{"formula": "quartz (SiO2)", "sg": "P3221", "case": "vacant O site neighboring F on the O site, total spin moment of 1 μB in the 0 charge state and 0 μB in the -1 charge state, with a metastable structure in the -1 charge state", "xc": "DFT-r2SCAN", "remark": "this method missed its lab check", "acceptor ionization energy (0/1-) [eV]": 5.37, "E_c − ε(0/1-) [eV]": 1.23}
{"formula": "c-Si", "case": "interstitial Na neighboring a substitutional C dopant, total magnetic moment 1 μB for q = 0 and 0 μB for q = -1", "xc": "DFT-r2SCAN", "remark": "one charge is never the lowest (negative U); the pair isn't bound at some charges; this method missed its lab check", "acceptor ionization energy (0/1-) [eV]": 0.52, "E_c − ε(0/1-) [eV]": 0.25}
{"formula": "Fe_Hf point defect in suspended monolayer 1T-HfSe2", "xc": "dielectric-dependent range-separated hybrid r²SCAN", "remark": "a shallow level, mostly set by the cell's size; depends on the cell's size; such values missed their lab check", "acceptor ionization energy (0/1-) [eV]": 0.55, "E_c − ε(0/1-) [eV]": 1.50, "ε(0/-1) vs. vacuum [eV]": -5.94}
{"formula": "tetragonal rutile SnO2", "case": "Pt on the Sn site", "xc": "r²SCAN with HSE06 band edges", "remark": "spin-orbit coupling matters here, and is left out; less sure for a partly filled d or f shell; the host's gap may be too narrow", "ε(1+/0) − E_v [eV]": 1.22, "donor ionization energy (1+/0) [eV]": 1.63}
{"formula": "an adatom of K on free-standing monolayer PdSe2 (pentagonal)", "xc": "rev-vdW-DF2", "remark": "such values missed their lab check", "ε(1+/0) − E_v [eV]": 0.86, "donor ionization energy (1+/0) [eV]": 0.53, "ε(+1/0) vs. vacuum [eV]": -4.73, "acceptor ionization energy (0/1-) [eV]": 1.56, "E_c − ε(0/1-) [eV]": -0.17, "ε(0/-1) vs. vacuum [eV]": -4.04}
{"formula": "alpha-Al2O3", "sg": "R-3c", "case": "S on O's site", "xc": "r²SCAN with HSE06 band edges", "remark": "an unsure finite-size correction; the host's gap may be too narrow", "ε(5+/4+) − E_v [eV]": 1.24, "E_c − ε(5+/4+) [eV]": 6.87, "ε(4+/0) − E_v [eV]": 2.03, "E_c − ε(4+/0) [eV]": 6.08}
{"formula": "monoclinic HfO2", "sg": "P21/c", "case": "W on the Hf site neighboring C on the O site, most favourable atomic arrangement for each defect charge", "xc": "DFT-HSE06", "remark": "its two charges lie on unlike sites or axes; not checked against measurements", "ε(1-/2-) − E_v [eV]": 5.00, "pressure coefficient of ε(-1/-2) − E_V [meV/GPa]": 12, "pressure dependence of the (-1/-2) level depth below E_C, d(E_C − E_T)/dP [meV/GPa]": -11}
{"formula": "zinc-blende GaP", "sg": "F-43m", "case": "interstitial H, total spin moment of 1 μB in the 0 charge state and 0 μB in the -1 charge state, with a metastable structure in the 0 charge state", "xc": "DD-r²SCAN", "remark": "one charge is never the lowest (negative U)", "acceptor ionization energy (0/1-) [eV]": 0.77, "E_c − ε(0/1-) [eV]": 1.58}
{"formula": "interstitial Cl inside the layer in free-standing monolayer ZrNCl (β)", "xc": "r²SCAN+rVV10 with spin–orbit coupling", "remark": "the same atoms are lower as another defect; its charges may be different centres; such values missed their lab check", "ε(2+/1+) − E_v [eV]": -0.33, "E_c − ε(2+/1+) [eV]": 2.52, "ε(+2/+1) vs. vacuum [eV]": -7.27, "ε(1+/0) − E_v [eV]": 1.27, "donor ionization energy (1+/0) [eV]": 0.92, "ε(+1/0) vs. vacuum [eV]": -5.68}
{"formula": "Bi3SbTe6", "sg": "R-3m", "case": "F on the Te site, atomically ordered alloy, substitution at the 3a Wyckoff site, 6 neighbouring Bi atoms, average site–Bi distance 3.26 Å", "xc": "DFT-HSE06", "remark": "spin-orbit coupling matters here, and is left out; a charge may not be stable; this method missed its lab check", "ε(1+/1-) − E_v [eV]": 0.62, "E_c − ε(1+/1-) [eV]": 0.10}
{"formula": "rhombohedral YOF", "case": "Cr on the Y site", "xc": "DFT-HSE06", "remark": "less sure for a partly filled d or f shell; the carriers may be the host's own; a charge may not be stable; the host's gap may be too narrow; this method missed its lab check", "ε(3+/2+) − E_v [eV]": 0.62, "E_c − ε(3+/2+) [eV]": 6.02, "ε(1-/2-) − E_v [eV]": 6.00, "E_c − ε(1-/2-) [eV]": 0.64}
{"formula": "beta-Ga2O3", "case": "Zn on the Ga site neighboring S on the O site, most favourable atomic arrangement for each defect charge", "xc": "DD-r²SCAN", "remark": "its two charges lie on unlike sites or axes; not checked against measurements", "ε(3+/1+) − E_v [eV]": 2.33, "pressure coefficient of ε(+3/+1) − E_V [meV/GPa]": -20, "pressure dependence of the (+3/+1) level depth below E_C, d(E_C − E_T)/dP [meV/GPa]": 65}
{"formula": "orthorhombic PbZrO3", "case": "B on the Zr site", "xc": "r²SCAN with HSE06 band edges", "remark": "a charge may not be stable; an unsure finite-size correction; the host's gap is unsure; the carriers probably lie mostly on the host's atoms; this method missed its lab check", "ε(1-/5-) − E_v [eV]": 3.56, "E_c − ε(1-/5-) [eV]": 0.29}
{"formula": "ZB GaAs", "case": "interstitial Pt, total magnetic moment 1 μB for q = +1 and 0 μB for q = 0", "xc": "DFT-r2SCAN", "remark": "this method missed its lab check", "ε(1+/0) − E_v [eV]": 0.11, "donor ionization energy (1+/0) [eV]": 0.85}
{"formula": "HfZrO4", "sg": "Pc", "case": "N on O's site, on the O site with 2 Hf + 1 Zr neighbours at a mean 2.11 Å, net spin 1 μB at charge +2 and 0 μB at charge +1, in a metastable form at charge +2", "xc": "DFT-HSE06", "ε(2+/1+) − E_v [eV]": 1.62, "E_c − ε(2+/1+) [eV]": 4.00}
{"formula": "Al4Sb3As", "sg": "P-43m", "case": "interstitial Zn, an ordered alloy", "xc": "DFT-HSE06", "remark": "a charge may not be stable; a lower state may be missing; spin-orbit coupling matters here, and is left out; this method missed its lab check", "ε(2+/1+) − E_v [eV]": 0.20, "E_c − ε(2+/1+) [eV]": 1.22}
{"formula": "sinoite (Si2N2O)", "case": "Cr on the Si site, total magnetic moment 3 μB for q = -1 and 4 μB for q = -2", "xc": "HISS", "remark": "this method missed its lab check", "ε(1-/2-) − E_v [eV]": 5.45, "E_c − ε(1-/2-) [eV]": 1.98}
{"formula": "tetragonal PbTiO3", "case": "interstitial Li", "xc": "DD-RSH-CAM + a hydrogenic model with r²SCAN's band mass", "remark": "a lower state may be missing; this method missed its lab check", "ε(1+/0) − E_v [eV]": 3.85, "donor ionization energy (1+/0) [eV]": 0.01}
{"formula": "4H-SiC", "sg": "P63mc", "case": "Si on the C site neighboring F on the C site, most favourable atomic arrangement for each defect charge", "xc": "DFT-r2SCAN", "remark": "not checked against measurements", "ε(1+/0) − E_v [eV]": 2.37, "pressure coefficient of ε(+1/0) − E_V [meV/GPa]": 12, "pressure dependence of the (+1/0) level depth below E_C, d(E_C − E_T)/dP [meV/GPa]": -10}
{"formula": "alpha-quartz GeO2", "sg": "P3121", "case": "N on O's site next to Y on Ge's site, in its lowest form at each charge", "xc": "DFT-r2SCAN", "remark": "the pair may not be bound; its two charges lie on unlike sites or axes; not checked against measurements", "acceptor ionization energy (0/1-) [eV]": 2.67, "pressure coefficient of ε(0/-1) − E_V [meV/GPa]": 11, "pressure dependence of the (0/-1) level depth below E_C, d(E_C − E_T)/dP [meV/GPa]": 31}
{"formula": "cubic ZnS", "case": "Cu on the Zn site, total magnetic moment 1 μB for q = 0 and 0 μB for q = -1", "lab value": "ZnS (zinc blende, F-43m): defect level above the valence band = 1.2 eV (for Cu, acceptor)", "xc": "DFT-HSE06", "acceptor ionization energy (0/1-) [eV]": 1.05, "E_c − ε(0/1-) [eV]": 2.33}
{"formula": "Al7BN8", "sg": "Cm", "case": "C on N's site, an ordered alloy, on the 2a site with 1 B + 3 Al neighbours at a mean 1.83 Å", "xc": "r²SCAN with HSE06 band edges", "remark": "an unsure finite-size correction; the host's gap may be too narrow; this method missed its lab check", "ε(5+/3+) − E_v [eV]": 0.42, "E_c − ε(5+/3+) [eV]": 4.67}
{"formula": "extra Ta atom in organosilicate glass (SiCOH) with CH2 as a quarter of its bridges", "case": "energetically preferred site of each cell, arithmetic mean over cells", "xc": "r²SCAN+rVV10 on r²SCAN geometries", "remark": "not checked against measurements; the glass is a bond-switching model", "ε(3+/2+) − E_v [eV]": 0.20, "ε(2+/1+) − E_v [eV]": 0.82, "ε(1+/0) − E_v [eV]": 2.67}
{"formula": "hexagonal La2O3", "case": "C on the O site, total magnetic moment 2 μB for q = 0 and 1 μB for q = -1", "xc": "DFT-HSE06", "acceptor ionization energy (0/1-) [eV]": 3.00, "E_c − ε(0/1-) [eV]": 2.24}